Computed values

Sc3TaO (space group Pm-3m); WC; electronic DOS in a window of about ±0.4 eV centered on the Fermi energy 1.145 states/eV per atom